At the SOGGA11 level, Cu2GeO3 (Cm) shows a calculated bandgap of 0.0 eV.
According to r²SCAN50, potassium uranate (Cmmm) has a calculated lowest direct bandgap of 7.803 eV.